We ran transition-state theory on r2SCAN-D4//PBE0-D3(BJ) on the gas-phase reaction La(NEt2)3 → LaH(NEt2)2 + EtN=CHMe (remark: not checked against measurements; the saddle lies below the separated products) and found that its log10 of the high-pressure-limit rate constant in s⁻¹ at 200 °C is 1.0, its log10 of the high-pressure-limit rate constant in s⁻¹ at 300 °C is 4.4 and its log10 of the high-pressure-limit rate constant in s⁻¹ at 400 °C is 6.0.

We ran PBEsol on HSE06 geometries on the germanium–vacancy pair (GeSi–VSi) in diamond cubic Si (charge +1, spin 1/2, about Cs symmetry, nucleus: Si with 3 Si at 2.34 to 2.37 Å, 3.86 Å from the atom with the most spin, mean of 2 alike) (remark: sensitive to the k-mesh; rough, as it's sensitive to the k-mesh; the isotropic part lacks core polarization) and found that its isotropic HFCC of ²⁹Si is -15.5 MHz and its ²⁹Si anisotropic hyperfine parameter b (with A∥ = a + 2b) is -1.29 MHz.

When a silicon dangling bond back-bonded to three oxygen atoms near the interface of SiO₂ with Si₀.₅Ge₀.₅(001) coherently strained to Si (3.6 Å into the amorphous SiO2 from interface 2, total charge 0, reaction: Si• + H2O → Si-OH + H) is calculated with LC-ωPBE (remark: one path at one site in one model; an end point may not be fully relaxed; the path dips below its end; not checked against measurements), the EFS − E(DB⁰) − E(H₂O, gas) is -0.53 eV.

We ran ωB97M-V//ωB97X-D3(BJ) on gaseous Nb(OMe)3 (name: trimethoxoniobium) and found that its weight of Nb-centered 5s orbitals in the relaxed anion's excess-electron orbital is 49 %, its weight of Nb-centered 4d orbitals in the relaxed anion's excess-electron orbital is 44 %, its fraction of the excess-electron orbital not spanned by the occupied free-atom shells at the anion equilibrium geometry is 4 % and its RMS orbital radius of the additional electron in the relaxed negative ion is 2.4 Å.